Simulation summary

Sc3Hf2Sb3 (P63/mcm) by r2SCAN+rVV10 => elongation of the equilibrium shape 1.04, flatness of the equilibrium shape 1, share of the equilibrium shape on its main form of face 45 %, mean surface energy of the equilibrium shape 1.45 J/m², formation energy of a 5 nm particle -0.589 eV per atom, sphericity of the equilibrium shape 0.94
Sc6SbS4 (Cmcm, No. 63) by r2SCAN+rVV10 => elongation of the equilibrium shape 1.2, flatness of the equilibrium shape 1.057, share of the equilibrium shape on its main form of face 56 %, mean surface energy of the equilibrium shape 1.03 J/m², formation energy of a 5 nm particle -1.635 eV per atom, sphericity of the equilibrium shape 0.88
Mo2N (I41/amd, No. 141) by r2SCAN => elongation of the equilibrium shape 1, flatness of the equilibrium shape 1.016, share of the equilibrium shape on its main form of face 26 %, mean surface energy of the equilibrium shape 2.19 J/m², formation energy of a 5 nm particle -0.111 eV per atom, sphericity of the equilibrium shape 0.94
IrLaO3 (Pnma, No. 62) by r2SCAN => elongation of the equilibrium shape 1.09, flatness of the equilibrium shape 1.052, mean surface energy of the equilibrium shape 1.52 J/m²
MoNb2Hf (Immm, No. 71) by r2SCAN => elongation of the equilibrium shape 1.02, flatness of the equilibrium shape 1.007, mean surface energy of the equilibrium shape 2.31 J/m², formation energy of a 5 nm particle 0.277 eV per atom, sphericity of the equilibrium shape 0.95
Ga2FeHf6 (P-62m, No. 189) by r2SCAN => elongation of the equilibrium shape 1.04, flatness of the equilibrium shape 1, share of the equilibrium shape on its main form of face 40 %, mean surface energy of the equilibrium shape 1.90 J/m², formation energy of a 5 nm particle -0.035 eV per atom, sphericity of the equilibrium shape 0.96
Cr6DyGe6 (Amm2, No. 38) by r2SCAN => elongation of the equilibrium shape 1.11, flatness of the equilibrium shape 1.041, share of the equilibrium shape on its main form of face 25 %, mean surface energy of the equilibrium shape 1.33 J/m², formation energy of a 5 nm particle -0.030 eV per atom, sphericity of the equilibrium shape 0.95
InZr2N MAX phase by r2SCAN => elongation of the equilibrium shape 1.28, flatness of the equilibrium shape 1, share of the equilibrium shape on its main form of face 48 %, mean surface energy of the equilibrium shape 1.61 J/m², formation energy of a 5 nm particle -0.998 eV per atom, sphericity of the equilibrium shape 0.93
M-type GdTaO4 (C2/c) by r2SCAN => elongation of the equilibrium shape 1.12, flatness of the equilibrium shape 1.44, share of the equilibrium shape on its main form of face 29 %, mean surface energy of the equilibrium shape 1.09 J/m², formation energy of a 5 nm particle -3.394 eV per atom, sphericity of the equilibrium shape 0.91
Ni12VGe3 (P4/mmm, No. 123) by r2SCAN+rVV10 => elongation of the equilibrium shape 1, flatness of the equilibrium shape 1.07, mean surface energy of the equilibrium shape 2.384 J/m², formation energy of a 5 nm particle -0.044 eV per atom, sphericity of the equilibrium shape 0.92
CuZr5Sb3 (P63/mcm, No. 193) by r2SCAN+rVV10 => elongation of the equilibrium shape 1.11, flatness of the equilibrium shape 1, share of the equilibrium shape on its main form of face 53 %, mean surface energy of the equilibrium shape 1.59 J/m², formation energy of a 5 nm particle -0.540 eV per atom, sphericity of the equilibrium shape 0.93
Nb5S4 (I4/m, No. 87) by r2SCAN => elongation of the equilibrium shape 1.35, flatness of the equilibrium shape 1, share of the equilibrium shape on its main form of face 43 %, mean surface energy of the equilibrium shape 1.07 J/m², formation energy of a 5 nm particle -0.870 eV per atom, sphericity of the equilibrium shape 0.91
Ac2SnTe (I41/amd) by r2SCAN => elongation of the equilibrium shape 1, flatness of the equilibrium shape 1, mean surface energy of the equilibrium shape 0.53 J/m², formation energy of a 5 nm particle -1.219 eV per atom, sphericity of the equilibrium shape 0.84, share of the equilibrium shape on {001} 28.5 %
AgMgF3 (R-3c) by r2SCAN => elongation of the equilibrium shape 1, flatness of the equilibrium shape 1.06, share of the equilibrium shape on its main form of face 40 %, mean surface energy of the equilibrium shape 0.68 J/m², formation energy of a 5 nm particle -2.711 eV per atom, sphericity of the equilibrium shape 0.93
BaCaAlF7 (P2/c) by r2SCAN+rVV10 => elongation of the equilibrium shape 1, flatness of the equilibrium shape 1.29, share of the equilibrium shape on its main form of face 36 %, mean surface energy of the equilibrium shape 0.60 J/m², formation energy of a 5 nm particle -4.105 eV per atom, sphericity of the equilibrium shape 0.889
SnCuF6 (P-1, No. 2) by r2SCAN+rVV10 => elongation of the equilibrium shape 1.195, flatness of the equilibrium shape 1.16, share of the equilibrium shape on its main form of face 38 %, mean surface energy of the equilibrium shape 0.42 J/m², formation energy of a 5 nm particle -2.362 eV per atom, sphericity of the equilibrium shape 0.81